We ran r²SCAN on BaSr2In (space group I4/mmm) and found that its volume per atom is 47.4 Å³ per atom.
We ran HSE on YTiN2 (space group R-3m) and found that its elastic constant C$_{13}$ is 130.0 GPa, its elastic constant C$_{33}$ is 481.1 GPa, its elastic constant C$_{44}$ is 177.6 GPa, its Poisson's ratio from the Hill-averaged bulk and shear moduli is 0.213, its polycrystalline longitudinal sound velocity is 8.700 km/s and its S-wave velocity of the polycrystalline material is 5.253 km/s.